Calculated properties

harmonic transition-state theory on rev-vdW-DF2 gives CH₃C(CH)CC(CH₂)CH₃* → CH₃C(CH)CC(CH)CH₃* + H* on Ru(10-11) (remark: this method missed its lab check on barriers) a log10 k_fwd (s⁻¹) at 200 °C of 10.0, a log10 k_fwd (s⁻¹) at 300 °C of 10.7, a log10 k_fwd (s⁻¹) at 400 °C of 11.1 and a log10 of the site-normalized backward rate constant in s⁻¹ at unit coverages, 300 °C of 6.0.
DFT-HSE06 predicts that an Al atom (bonded to 1 F at 1.69 Å, 2 O at 1.74 to 1.81 Å and 1 N at 1.82 Å; bonded to the added F; 0.7 Å into the amorphous Al2O3 from the interface at the N face (000-1) of Al0.25Ga0.75N) at an O vacancy with added 2 F (charge 0; 1.2 Å into the amorphous Al2O3 from the interface at the N face (000-1) of Al0.25Ga0.75N) in a stack of Al₂O₃/Al₀.₂₅Ga₀.₇₅N(0001) interface (remark: one small model of the interface; the glass has partly ordered) has an IAO-derived net atomic charge q(Al) in the ground state of 1.31 e.